Computed values

CdPbSn2S4 [P4/mmm]
functional: PET-MAD-S 1.6 (machine-learned potential)
Voigt–Reuss–Hill shear modulus: 26.96 GPa
E_VRH: 70.08 GPa
max. Γ phonon freq. (computed cell): 148.7 cm-1
Poisson's ratio (Voigt–Reuss–Hill average): 0.300
speed of sound (longitudinal, polycrystalline): 4.005 km/s
isotropic aggregate V_S: 2.142 km/s

Sr4Fe3IrSi4 [P-4m2], neutral Si vacancy (next to 4 Fe), 24-atom cell
functional: SOGGA
DOS within ~0.4 eV of E_F: 0.862 states/eV per atom
spin polarization near the Fermi level: -12.68 %
net spin magnetisation per cell: 4.887 μB
largest atomic spin magnetic moment: 1.492 μB

MnBiO4 [Cmmm], (010) surface, 13.5 Å film
functional: PET-OMat-S (machine-learned potential)
specific surface energy: 0.68 J m⁻²

AlPdTi [P63/mmc]
functional: PBEsol
bulk modulus B: 151 GPa

Ca2GaAl [Cmcm], Pb substituting for Ga, 1 in 8
functional: MACE-MPA-0 (machine-learned potential)
energy of substitution: 0.30 eV

rhombohedral Bi [R-3m], Ag substituting for Bi, 1 in 32
functional: AM05
DOS within ~0.4 eV of E_F: 0.318 states/eV per atom

PdAuIn2 [Fm-3m], (110) surface, 7.0 Å film
functional: HSE06
remark: doubtful: it includes the strain energy of another functional's geometry
specific surface energy: 0.60 J m⁻²

ordered In0.75Ga0.25P0.25Sb0.75 [Cm], (010) surface, 4.4 Å thick
functional: HSE06
EA: 3.48 eV

B2 RhGa [Pm-3m], neutral Rh vacancy, 32-atom cell
functional: PBEsol
DOS within ~0.4 eV of E_F: 0.350 states/eV per atom

InPtMg [I4mm], (100) surface, 5.2 Å thick
functional: BEEF-vdW
DOS within ~0.2 eV of E_F: 0.406 states/eV per atom

SnCd3Zn3Ge5As12 [P1]
functional: r2SCAN
formation energy: -0.19 eV atom⁻¹

Co2IrHf2, thin (100)-oriented layer, approximately 10 Å thick, indexed in the ordered unit cell, with Fe on the outermost Co sites
functional: PBEsol
electron work function: 3.56 eV

AlTi4GeN2 [P-6m2]
functional: PBEsol
wavenumber of the lowest-lying optical phonon at the Brillouin zone centre (negative if imaginary): 109.1 cm-1

Zn2Sc2O5 [P-3m1]
functional: rigid-ion Morse (force field)
wavenumber of the lowest-lying optical phonon at the Brillouin zone centre (negative if imaginary): 61.86 cm-1

Sc4Ag2CuAl [R-3m]
functional: r2SCAN+SOC
DOS within ~0.4 eV of E_F: 0.752 states/eV per atom

VHf2N3 [P-3m1], (10-10) surface, 10.8 Å thick
functional: HSE06
remark: doubtful
DOS within ~0.2 eV of E_F: 0.260 states/eV per atom